PET-OMat-S (machine-learned potential) predicts that Ru<sub>2</sub>CuPtO<sub>8</sub> in #71 (-1.5% isotropic strain within the (100) plane) has a volume per atom of 11 Å³ per atom.
rVV10 predicts that Zr<sub>3</sub>TeSe<sub>5</sub> in #157 (constrained to the Ti<sub>3</sub>TeSe<sub>5</sub> lattice) has a lowest zone-centre optic mode frequency (negative when imaginary) of 82.13 cm⁻¹.